{"compound": "TiH2Se2", "space_group": "C2/m", "method": "r2SCAN+rVV10", "N_3d(E_F) of Ti in states/(eV·Ti atom)": 0.47, "N_1s(E_F) of H in states/(eV·H atom)": 0.00, "N_4p(E_F) of Se in states/(eV·Se atom)": 0.074}